Simulation summary

Formula & Symmetry & Theory & Remark & Energy of mixing ΔE_mix (reference states: CsBiSe2 and CsBiS2, both in space group R3m) [meV/atom] \\
\hline
monoclinic Cs3Bi3Se5S & #8 & HSE06 hybrid DFT & doubtful: it includes the strain energy of another functional's geometry & 1.742 \\